Calculated properties

Ag2HfSe3 (C2/m); HSE06; calculated band gap: 1.38 eV
AlBaLaO4 (I4mm); HSE06; calculated band gap: 4.19 eV
AlBi2FeO6 (P21/c); r²SCAN+U; calculated band gap: 2.09 eV
BrOSb (P4/nmm); r²SCAN+D4; calculated band gap: 1.83 eV
AuHg2ITe2 (C2); HSE06; calculated band gap: 2.22 eV
I8Nb4O5 (C2); HSE06+D3; calculated band gap: 1.49 eV
Mg3TeSeS (Cc); DD-RSH-CAM with spin-orbit coupling; calculated band gap: 4.25 eV
CsGaS2-mC16; evGW0; calculated band gap: 5.25 eV